Calculated properties

* (001)-oriented La5Ru2 surface (space group C2/c), top layer half a layer of La, then La and La: DFT (r2SCAN) outer atoms move out from slab middle (La) -0.07 Å
* (110)-oriented InGaN2 surface (space group Pmc21), top layer InGaN2, then InGaN2: DFT (r2SCAN) outer atoms move out from slab middle (Ga) -0.37 Å, outer atoms move out from slab middle (In) -0.14 Å